r²SCAN+SOC gives Sc2CoIn (P4/mmm) a magnetization M of 0.23 μB per atom. PET-OMat-S (machine-learned potential) gives RuAl5 (P-3m1) a Voigt–Reuss–Hill shear modulus of 37.31 GPa, an E_VRH of 99.36 GPa, a c11 of 149.2 GPa, a c12 of 66.09 GPa, a c13 of 72.78 GPa and a c33 of 164.5 GPa. PET-OMat-S (machine-learned potential) predicts that Be2Zn3CdSe2Te4 (C2) (+1% uniaxial strain parallel to [100]) has a frequency of the lowest Γ-point optical mode (negative values denote imaginary frequencies) of 36.08 1/cm. HSE06 gives B4P3N (Imm2) a theoretical energy band gap of 0.86 eV. r²SCAN+rVV10 predicts that Ir2AsPO8 (Imm2) has a highest spin magnetic moment among all atomic sites of 0.000 μB. r²SCAN predicts that Cd6Si2N (Fm-3m) has a density ρ of 7.109 g cm⁻³, a ⟨dNN⟩ of 2.498 angstrom, a cell parameter a of 8.861 angstrom and an average distance from the Cd site to its first coordination shell of 2.316 angstrom. LDA gives SnSi11 (P-4m2) (same cell size and shape as GeSi11) a theoretical Eg^dir of 0.235 eV. r²SCAN gives barium trisulfide (Aea2) a ΔEf of -1.28 eV/atom. r²SCAN-L gives Ba2Sb2O2Te3 (C2/m) a theoretical energy band gap of 0.91 eV. r²SCAN predicts that cadmium diarsenide (I4122) (+1.6% axial strain along [001] at fixed cross-section) has a frequency of the lowest Γ-point optical mode (negative values denote imaginary frequencies) of 52.08 1/cm. PBEsol gives GaBNP (Pmc21) an average volume per atom of 11.7 Å³/atom. HSE06 predicts that MgYPdGa (F-43m) has an average volume per atom of 19.6 Å³/atom.